Computed values

Task: estimate the r2SCAN meta-GGA result for a germanium–magnesium defect pair (GeC–MgC) in diamond (C) (net spin 0 μB at charge 0 and 1 μB at charge -1) (remark: it has rearranged away from the named sites).
Answer: generalized coordinate change ΔQ, charge states 0/-1 2.05 amu^½ Å and peak atomic displacement for the 0/-1 charge-state pair 0.36 Å

Q: What does r2SCAN+rVV10//rev-vdW-DF2 give for the reaction CH3CH2I* → CH2CH2I* + H* on Ru(0001) precovered with 1.9 (MeCp) per nm² (1.59 nm² cell) (remark: the same calculation in rev-vdW-DF2 missed its lab check on clean surfaces' barriers; an adsorbed state may be short-lived; the saddle is mainly another motion than the bond's breaking; further bonds break past the saddle)?
A: The transition-state energy relative to the separately adsorbed products is 0.05 eV.